First-principles data

Calculations on an O vacancy with 2 N in place of 2 O beside it near the interface of amorphous SiO2 on amorphous InGaZnO4 (model 2) (3.2 Å into the amorphous InGaZnO4 from interface 1) with r2SCAN meta-GGA (remark: one site in one model; a metastable level in HSE06; the glass itself may hold the carrier; a nearby site is lower; a lower state of another sort isn't counted; includes a wider rearrangement of the stack; the same calculation in HSE06 missed its lab check) yield a transition level above valence band of amorphous InGaZnO4 (+1/0) of 0.62 eV.